Simulation summary

Within rev-vdW-DF2, CHCHCCO* on Rh(100) is found to have a nearest surface Rh distance from adsorbate C of 1.99 angstrom, a C–H bond length in the adsorbate of 1.10 angstrom, a longest C–C bond in the adsorbed species of 1.47 angstrom and a C–O bond length in the adsorbate of 1.22 angstrom.